First-principles data

We ran MS-PBEl on 1T-SiTe2 (space group P-3m1) (+1.2% biaxial strain in the (0001) plane) and found that its N(E) within ~0.2 eV of EF is 0.442 states/eV per atom and its mean Fermi velocity ⟨vF⟩ is 4.699 10⁵ m/s.
When Ti4Pt4GeSi3 (space group I-42m) is calculated with hybrid DFT (HSE06) (remark: doubtful: it includes the strain energy of another functional's geometry), the formation energy from the elements is -1.10 eV atom⁻¹.